Calculated properties

## orthorhombic Sr2MgBi2 (space group Cmc21)
GGA-PBEsol results
effective mass of electrons: 0.05 m₀